Task: estimate the r2SCAN meta-GGA result for Hf incorporated on the Nb sublattice (site 1 of 2) in TiNb2N3 (space group Cmcm) (25% Hf).
Answer: DOS within ~0.4 eV of E_F 0.400 states/eV per atom